First-principles data

With PET-MAD-S 1.6 (machine-learned potential), we obtain for GaAl2NP2 (Cm) an elastic Debye temperature θD of 582.2 K.
Calculations on Y3PS2 (P-3m1) with vdW-DF3-opt2 yield a mean density of states in a window of roughly ±0.2 eV centred on EF of 0.371 states/eV per atom.
With HSE06, we obtain for Ir2FeNi (I-4m2) a volume of 13 Å³/atom.
Calculations on Sc3In2GaN6 (P3m1) (under +1.12% shear between [1-100] and [0001]) with LC-ωPBE yield a calculated energy band gap of 7.3 eV.
Calculations on Ca2PdAgP2 (P-6m2) with rVV10 yield a formation energy per atom of -0.9 eV/atom.
Calculations on YMnF6 (Fm-3m) with r2SCAN+SOC yield a mean density of states in a window of roughly ±0.2 eV centred on EF of 0.507 states/eV per atom, a highest spin moment of any atom of 3.753 Bohr magnetons and a max. abs. orbital moment on a single atom of 0.020 Bohr magnetons.
Calculations on AlInGa2N2As2 (Pm) (ε_biax = +4.5% in the (001) plane) with PET-OMat-S (machine-learned potential) (remark: without LO-TO splitting) yield a top zone-centre optical mode of 497 cm-1.
With r2SCAN, we obtain for TaRhCoZn (I-4m2) (pressure: 10 GPa) a mean density of states in a window of roughly ±0.2 eV centred on EF of 0.326 states/eV per atom and a ⟨vF⟩ of 5.711 10⁵ m/s.